Calculated properties

crystal, symmetry, system, functional, remark, result
solid C2H10BN (SMILES [BH3-][NH+](C)C), -, P21/c molecular crystal with 4 formula units in the primitive unit cell, rev-vdW-DF2, "this method missed its lab check on differences between like compounds; probably too high, as the crystal has no thermal expansion or disorder", Δ_subS at 298 K and 1 bar 171 J/(mol K)
"cleavage of hydrogen from surface-bound SiHCl, with SiCl and H both staying adsorbed, on tetragonal WSi2(112) terminated by silicon", -, -, RPBE//rev-vdW-DF2, "the barrier may be too low, as DFT didn't follow the whole path", activation energy (Ea) relative to the adsorbed reactant state 0.61 eV
α-cristobalite SiO2(101) surface with 4.9 single silanol groups per nm², -, "band of the O-H stretch of hydrogen-bonded OH bonded to Si (the higher in wavenumber of 2 such; one mode per cell) at the reacting site after the step O-SiH2I* + H2O → O-SiH2(OH)* + HI (earlier: SiH2I2 binds at O-H and loses I as HI), slab model with a cell area of 1.6 nm²", r2SCAN+rVV10, the product may have lower forms, average length of the bonds undergoing the stretching vibration 0.973 Å; Cartesian IFC between the bonded atoms in the bond direction 44.3 eV/Å²; H-bond length d(H···O) 1.97 Å
"F-adsorbed Al(111) (θ = 1.2 F/nm², initially adsorbate-free surface)", -, in-plane supercell area: 0.83 nm2, r2SCAN+rVV10, -, pre-modification mean Bader charge of surface Al that becomes bonded to 1 added F 0.01 e; final-state mean Bader charge of surface aluminum bonded to 1 added F 1.07 e; average backbond length to Al before the modification for surface Al bound to 1 of the added F (intact backbonds only) 2.833 Å; average backbond length to Al after the modification for surface Al bound to 1 of the added F (intact backbonds only) 2.967 Å
NH3 adsorbed on the Ru(0001) surface with 1.9 preadsorbed acetylacetonate ligands per nm², -, "1.59 nm² cell, acac: acetylacetonate", rev-vdW-DF2, -, smallest bond length between N of the adsorbate and Ru of the surface 2.15 Å; N–H bond length in the adsorbate 1.03 Å
Zr3Al, Pm-3m, interstitial Cl, PBEsol + defect scattering theory, not checked against measurements, residual resistivity per atomic percent in the dilute limit 33.2 μΩ cm per at.%
amorphous hydrogenated silicon with 10 at.% hydrogen content (simulated as H12Si108), -, "reaction Si-Si + NH3 → Si-NH2 + H-Si of one molecule with one Si-Si bond, attack on Si bonded to 4 Si at one representative 2.37 Å bond, displacing Si bonded to 4 Si at 90°, 96° and 116° to the breaking bond", r2SCAN on r2SCAN+rVV10 geometries, "barely checked against measurements; a learned potential made the glass; some cells of the glass have a lower form; probably about 0.2 eV too low, to judge by coupled cluster on molecules; the highest of 2 saddles", saddle-point energy (isolated molecule + pristine glass taken as zero) 3.03 eV
"fluorinated monoclinic ZrO2(-111), with 18.0 F per nm²", -, "etch step *ZrF4 + *O + HF(g) + HF(g) → *ZrF4-F + *O-H + HF(g) (HF splitting its H-F bond over ZrF4 and O, with a second HF as the proton's relay), at a site with one Zr that starts bonded to O at 1.97, O at 1.99, O at 2.24, F at 2.02, F at 2.07, F at 2.16 and F at 2.36 Å, 1.33 nm² cell", r2SCAN+rVV10, "the surface is metastable, as it has a lower form", slab HOMO energy vs. vacuum before the reaction step -9.62 eV; vacuum-aligned LUMO level of the starting slab -4.91 eV; dipole change Δμ per cell along the outward surface normal (TS minus starting surface) -0.05 e Å